Formula, Symmetry, System, Theory, Remark, Result
SnSi2O6, C222, "(001)-plane biaxial strain: +2.4%, cell clamped out of plane", rev-vdW-DF2, doubtful, harmonic mean of the directional hole effective masses 3.438 m₀
InVO4, Cmcm, +1% biaxial strain in the (001) plane, DFT-PBEsol, doubtful, harmonic mean of the directional hole effective masses 1.944 m₀
BAsH5Br, Cmc2_1, -, r2SCAN+rVV10, doubtful, harmonic mean of the directional hole effective masses 3.183 m₀
Li2SnGeS4, Cm, -0.5% isotropic strain within the (100) plane, DFT-PBEsol, -, harmonic mean of the directional hole effective masses 0.743 m₀; strain energy per atom 0.302 meV/atom; mean in-plane normal stress in the tension-positive convention -0.420 GPa
HfSn3O8, C2/m, -, DFT-PBEsol, -, harmonic mean of the directional hole effective masses 1.537 m₀
CISb, Pmmn, -, r2SCAN+D3(BJ), -, harmonic mean of the directional hole effective masses 1.018 m₀
C6H4BrNO2, P1, under 2 GPa, rVV10, doubtful, harmonic mean of the directional hole effective masses 2.213 m₀
InSiO3, P-31m, cell parameters taken from InGeO3, mTASK, -, harmonic mean of the directional hole effective masses 1.085 m₀
C7H5Br2NO2, P-1, uniaxially strained by -1% along [001], r2SCAN+rVV10, -, "harmonic mean of the directional hole effective masses 2.598 m₀; strain energy per atom 0.029 meV/atom; σ (uniaxial, tension positive) -0.054 GPa"
alpha-CaF2, -, +1.5% isotropic strain within the (110) plane, SCAN+rVV10, -, harmonic mean of the directional hole effective masses 1.981 m₀; strain energy per atom 3.398 meV/atom; mean in-plane normal stress in the tension-positive convention 2.384 GPa
C6Cl6, P2_1/c, -, rVV10, -, harmonic mean of the directional hole effective masses 3.076 m₀
SrSnZr2O6, R3, under 8 GPa, DFT (r2SCAN), doubtful, harmonic mean of the directional hole effective masses 2.995 m₀
Mg3Hg5S8, R3m, -, DFT-PBEsol, doubtful: the gap is so narrow that the bands may be inverted, harmonic mean of the directional hole effective masses 0.234 m₀
CaZrO3, Cmcm, -, WC, -, harmonic mean of the directional hole effective masses 1.003 m₀
Co2BiAsS2, P21, -, DFT (r2SCAN), -, harmonic mean of the directional hole effective masses 0.512 m₀
KLiZn3O4, Cm, +0.5% biaxial strain in the (001) plane, DFT-PBEsol, -, harmonic mean of the directional hole effective masses 1.014 m₀; strain energy per atom 0.201 meV/atom; mean in-plane normal stress in the tension-positive convention 0.613 GPa
ZrSi5N8, F-43m, cell parameters taken from GeSi5N8, DFT-PBEsol, -, harmonic mean of the directional hole effective masses 1.477 m₀
NOIF4, I4cm, under 1 GPa, rev-vdW-DF2, doubtful, harmonic mean of the directional hole effective masses 6.662 m₀
C4H12Br6O4Ta2, P-1, -, rev-vdW-DF2, doubtful, harmonic mean of the directional hole effective masses 5.384 m₀
GaAl4P4As, R3m, -, mTASK, -, harmonic mean of the directional hole effective masses 0.387 m₀
Mg2CuGaSe4, Ama2, -, DFT (r2SCAN), doubtful, harmonic mean of the directional hole effective masses 0.602 m₀
Pb2Cd4Se3Te3, Cm, under 4.5 GPa, PBEsol+D3(BJ), -, harmonic mean of the directional hole effective masses 0.604 m₀
K2TlPO4, Imm2, +1.5% biaxial strain in the (001) plane, HLE17, doubtful, harmonic mean of the directional hole effective masses 1.942 m₀
Li2MgCdAs2, P-4m2, -, PBEsol+D3(BJ), -, harmonic mean of the directional hole effective masses 0.183 m₀